Computed values

- MoZr2C3 [P3m1]: MS2 (remark: doubtful: it includes the strain energy of another functional's geometry) formation energy 0.04 eV/atom
- SnHgS2 [P-3m1]: PET-OMAD-S (machine-learned potential) bulk modulus 26 GPa
- Ta6VCr2Co3 [Immm]: SevenNet-l3i5 (machine-learned potential) volume 14.6 Å³/atom
- RuLuNaH6 [F-43m]: DFT (r2SCAN) mean electron effective mass 0.65 m_e
- Pt2Rb2CsFrH4 [Amm2]: DFT (PBEsol) computed band gap 1.28 eV
- Hg6S3Se2Te [P3m1], on the lattice of Cd6S3Se2Te: hybrid DFT (HSE06) computed band gap 0.00 eV
- TaLi7O6 [R3], (0001) in-plane biaxial strain of -2.4%: DFT (r2SCAN) static dielectric constant 11.7
- Cd2PbTe3 [Pmn21]: DFT (r2SCAN) formation energy -0.48 eV/atom
- Mg2GeO4 [Imma]: HLE16 mean electron effective mass 0.45 m_e
- SnZnF6 [Fm-3m]: DFT (PBEsol) static dielectric constant 5.9
- Sn2Ir2Cd [P-3m1], (0001) in-plane biaxial strain of +3%: DFT (r2SCAN) (remark: without LO-TO splitting) highest zone-center phonon frequency 206 cm-1
- Zn2CuNb [Cmmm]: hybrid DFT (HSE06) density of states within about 0.4 eV of the Fermi level 0.328 states/eV per atom
- Mg2LuZn4 [I4/mmm]: DFT (PBEsol) (remark: without LO-TO splitting) highest zone-center phonon frequency 405 cm-1
- Bi3Au6Te2Se [Cm]: DFT (PBEsol) density 12.49 g/cm³, mean distance to the nearest neighbour 2.743 Å, lattice constant a 7.205 Å, lattice constant b 12.50 Å, lattice constant c 6.770 Å, β of the conventional cell 110.9 °
- IrNb [P21/m]: SOGGA11 formation energy -0.60 eV/atom
- InBNP [P3m1]: LAK mean electron effective mass 0.19 m_e
- GaGd3O [Pm-3m], uniaxially strained by -2.4% along [001]: hybrid DFT (HSE06) (remark: not the ground state) net magnetic moment 4.51 μB/atom
- 1T-SnSe2 [P-3m1], (0001) in-plane biaxial strain of -1.5%: GW (G₀W₀@HSE06) computed band gap 1.45 eV; vs lab value: unstrained SnSe2 (P-3m1): band gap = 1.05 eV (approximate value)
- Ba2RuSnO6 [P4/mmm]: hybrid DFT (HSE06) (remark: doubtful) spin polarisation near the Fermi level -98.96 %, shear modulus (Hill average) 90.36 GPa, Young's modulus (Hill average) 231.0 GPa, elastic constant C11 326.1 GPa, elastic constant C12 111.2 GPa, elastic constant C13 101.3 GPa
- LuInSe2 [R-3m]: DFT (r2SCAN) lowest optical phonon at the zone centre (negative if imaginary) 36.72 cm⁻¹
- ZnSrBaTeO6 [Cm]: DFT (r2SCAN) mean electronic relative permittivity 4.098, long-wavelength refractive index (mean over directions) 2.024
- AgBC4N4 [P-43m]: MS2 volume 18.9 Å³/atom
- HfZrO4 [Cmmm]: DFT (r2SCAN) (remark: without LO-TO splitting) highest zone-center phonon frequency 796 cm-1
- FrAtBrCl [R3m]: DFT (r2SCAN) volume 41.2 Å³/atom